Computed values

crystal; space group; case; functional; remark; result
LaZrAs2; R-3m, #166; -; SevenNet-l3i5 (machine-learned potential); -; "G_VRH 40.37 GPa; Young's modulus E in the Hill approximation 105.1 GPa; C11 134.6 GPa; C12 49.58 GPa; C13 73.95 GPa; C33 133.8 GPa"
ScGaAlN3; P3m1; +1.8% shear strain between [0001] and [11-20]; GW (G₀W₀@PBE); -; computed band gap 2.5 eV
Ti2Fe; I4/mmm, #139; (110) biaxial strain, ε_∥ = +1.5%, ε_⊥ = 0; r²SCAN; -; "D(E) averaged from about 0.2 eV below to about 0.2 eV above E_F 1.124 states/eV per atom; mean magnitude of the group velocity on the Fermi surface 2.516 10⁵ m/s; elastic strain energy 5.600 meV/atom; direction-averaged in-plane stress σ_ip (positive for tension) 4.942 GPa"
BiInF6; R-3, #148; -; GAM; doubtful: it relaxed to a cell whose proportions differ from the given one's by over 8%; Debye temperature (elastic) 206.5 K
In2Ga3P4Sb; R3m; -; WC; doubtful: it includes the strain energy of another functional's geometry; formation energy -0.2 eV atom⁻¹
Ta3CoNi2Si3; P3m1, #156; -; SG4; doubtful: the average over energy may be far from the value at the Fermi level itself, and can even change the other way; D(E) averaged from about 0.2 eV below to about 0.2 eV above E_F 0.553 states/eV per atom
Ni2Ag3; I4/mmm, #139; -; SevenNet-l3i5 (machine-learned potential); -; volume 15 Å³ per atom
ScPtCuIn; F-43m, #216; -; vdW-DF3-opt1; -; "D(E) averaged from about 0.2 eV below to about 0.2 eV above E_F 0.531 states/eV per atom; mean magnitude of the group velocity on the Fermi surface 5.627 10⁵ m/s"
In3GaN3Sb; P3m1, #156; +1% strain applied along the [0001] axis; r2SCAN+rVV10; -; "unit cell dimension a 3.360 angstrom; c-axis length 15.16 angstrom; density 6.474 g/cm³; average nearest-neighbor distance 2.164 angstrom; min. N–1NN distance 1.924 angstrom; longest N bond length in the first coordination shell 2.213 angstrom"
Li5MnPt6; Immm, #71; AFM, alternating (001) planes; PBEsol; -; magnetic moment per atom 0.0 Bohr magnetons per atom
Mg4La4BiSb3O2; Amm2, #38; -; PBEsol; -; Debye temperature (elastic) 289.9 K
Sc3TiP2; P63/mmc; at 6 GPa; r²SCAN; -; volume 19 Å³ per atom